Computed values

Crystal  System  Theory  Remark  Result
thermal ALD of CuAl2 on Al/Cu-terminated θ-CuAl2(101) from [Cu(Me-amd)]2, then Al(CH3)2Cl, then H2  doses: 10 Pa for 2 s then 100 Pa for 10 s then 100 Pa for 10 s, with 5 s purges, Me-amd: N,N'-dimethylacetamidinate  a mean-field microkinetic model on optB88-vdW//rev-vdW-DF2 (worse than guessing on published processes)  this model missed its lab check; growth from the precursor alone may be false; the precursor already loosens a ligand as it lands; the model has no sink for the precursor's carbon, so any that stays limits growth; saturation is unsure, as dense layers rebuild the surface; unlimited, CVD-like growth from an endless supply of gas, off the film's composition, with solid C favoured; the amount may depend on the film's assumed reach  net Al gain per ALD cycle at a substrate temperature of 400 °C 50 atoms/nm²; net Cu gain per ALD cycle at a substrate temperature of 400 °C 120 atoms/nm²
thermal atomic layer deposition of NiAl from Ni(PF3)4 followed by Al(C2H5)3 on the mixed Al/Ni-terminated NiAl(110) surface  doses: 10 Pa for 2 s then 100 Pa for 10 s, with 5 s purges  a mean-field microkinetic model on RPBE//rev-vdW-DF2 (worse than guessing on published processes)  this model missed its lab check; no growth of NiAl, with solid C favoured; that may be false, as this functional puts deposition too far uphill  net Al gain per ALD cycle at a substrate temperature of 300 °C 0.00 atoms/nm²; net Ni gain per ALD cycle at a substrate temperature of 300 °C 0.00 atoms/nm²